With r2SCAN+U+rVV10, we obtain for RbMgCo₂Br₈ (space group P1̄, #2) a net magnetization of 0.0 Bohr magnetons per atom.

With DFT (r2SCAN), we obtain for La₂₁Mn₈C₁₂Bi₇ (space group Fm3̄m, #225) a net magnetization of 0.0 Bohr magnetons per atom.

With DFT (r2SCAN), we obtain for Tl2PaTe3O12 (space group R-3m) a net magnetization of 0.0 Bohr magnetons per atom.

With DFT (r2SCAN), we obtain for RaCuAmS₃ (space group Cmcm, #63) a net magnetization of 1.0 Bohr magnetons per atom.

Calculations on Hf₂V₂Ru (space group I4/mmm, #139) with DFT (r2SCAN) yield a net magnetization of 0.0 Bohr magnetons per atom.

Calculations on MgRu₂Sn (space group Fm3̄m, #225) with DFT (r2SCAN) yield a net magnetization of 0.1 Bohr magnetons per atom.

With DFT (r2SCAN), we obtain for Pu3SnC (space group Pm-3m) a net magnetization of 3.2 Bohr magnetons per atom.

Calculations on Cu₂O(SeO₄) (space group C2/c, #15) with r2SCAN+U yield a net magnetization of 0.0 Bohr magnetons per atom.

With r2SCAN+U, we obtain for Cu2NiO4 (space group I41/a) a net magnetization of 0.0 Bohr magnetons per atom.

Calculations on K₄(O₂)Br₃ (space group C2/c, #15) with r2SCAN+rVV10 yield a net magnetization of 0.1 Bohr magnetons per atom.

Calculations on W₂MnB₂ (space group P4/mbm, #127) with DFT (r2SCAN) yield a net magnetization of 0.0 Bohr magnetons per atom.

Calculations on YMnB (space group P4/nmm, #129) with r2SCAN+rVV10 yield a net magnetization of 0.7 Bohr magnetons per atom.

With DFT (r2SCAN), we obtain for Eu₂VSbO₇ (space group Ima2, #46) a net magnetization of 1.3 Bohr magnetons per atom.

Calculations on Ce₄AmO₉ (space group Imm2, #44) with r2SCAN+U yield a net magnetization of 0.5 Bohr magnetons per atom.

With r2SCAN+rVV10, we obtain for LaEuTe₂ (space group R3̄m, #166) a net magnetization of 0.0 Bohr magnetons per atom.

Calculations on PaFe₂B₆ (space group Immm, #71) with DFT (r2SCAN) yield a net magnetization of 0.3 Bohr magnetons per atom.

With DFT (r2SCAN), we obtain for Zr3Co3Si (space group C2/m) a net magnetization of 0.0 Bohr magnetons per atom.

With DFT (r2SCAN), we obtain for Ti₅VFe₄ (space group P4/mmm, #123) a net magnetization of 0.0 Bohr magnetons per atom.

With DFT (r2SCAN), we obtain for Fe3Ir8 (space group C2/m) a net magnetization of 0.3 Bohr magnetons per atom.

Calculations on Fr₃Am(PO₄)₂ (space group P3̄m1, #164) with DFT (r2SCAN) yield a net magnetization of 0.0 Bohr magnetons per atom.

With DFT (r2SCAN), we obtain for HgInF6 (space group P-1) a net magnetization of 0.0 Bohr magnetons per atom.

With r2SCAN+rVV10, we obtain for C₂H₆MnO₆P₂ (space group P1̄, #2) a net magnetization of 0.3 Bohr magnetons per atom.

Calculations on KAg2GeF8 (space group P-1) with DFT (r2SCAN) yield a net magnetization of 0.0 Bohr magnetons per atom.

Calculations on Cu2MnO4 (space group Fddd) with r2SCAN+U yield a net magnetization of 0.7 Bohr magnetons per atom.

Calculations on LiCoP₃O₉ (space group P2₁2₁2₁, #19) with r2SCAN+U yield a net magnetization of 0.2 Bohr magnetons per atom.

Calculations on NaPu₂F₇ (space group R3̄m, #166) with r2SCAN+U yield a net magnetization of 0.0 Bohr magnetons per atom.

Calculations on Ce₄O₄I₃Br (space group P4mm, #99) with r2SCAN+rVV10 yield a net magnetization of 0.3 Bohr magnetons per atom.

With DFT (r2SCAN), we obtain for Ca₂AlRhO₆ (space group C2/m, #12) a net magnetization of 0.2 Bohr magnetons per atom.

With r2SCAN+U, we obtain for K₄Mg₃MnF₁₂ (space group Im3̄m, #229) a net magnetization of 0.2 Bohr magnetons per atom.

With DFT (r2SCAN), we obtain for Ba9In3N2 (space group P63/mmc) a net magnetization of 0.2 Bohr magnetons per atom.

With DFT (r2SCAN), we obtain for K₂FePu₃O₁₂ (space group C2/m, #12) a net magnetization of 0.6 Bohr magnetons per atom.

Calculations on RbCoZrS₃ (space group P2₁/m, #11) with DFT (r2SCAN) yield a net magnetization of 0.0 Bohr magnetons per atom.